DFT results

Mn5Te4 in I4/m by DFT (PBEsol) -> heat of formation -0.1 eV atom⁻¹
ScRuSn5 in P4/mmm by PET-OMat-S (machine-learned potential) -> heat of formation -0.2 eV atom⁻¹
Ta6Pt7 in R-3m by PET-OMat-S (machine-learned potential) -> heat of formation -0.5 eV atom⁻¹
Fr5BrClI3 in P-1, P1 order with 42% unlike pairs by DFT (PBEsol) -> heat of formation -1.7 eV atom⁻¹